Simulation summary

Ca4Sn3O10 in I4/mmm by SevenNet-0 (machine-learned potential) -> frequency of the lowest Γ-point optical mode (negative values denote imaginary frequencies) -124.1 cm⁻¹
W2Cu5Pt7Pd2 in I-42m by PET-OMat-S (machine-learned potential) -> frequency of the lowest Γ-point optical mode (negative values denote imaginary frequencies) 68.15 cm⁻¹
AuNi2Sn2 in Pmma by PET-OMat-S (machine-learned potential) -> frequency of the lowest Γ-point optical mode (negative values denote imaginary frequencies) 14.11 cm⁻¹
Ni2InBi in P4mm by PET-OMat-S (machine-learned potential) -> frequency of the lowest Γ-point optical mode (negative values denote imaginary frequencies) 47.61 cm⁻¹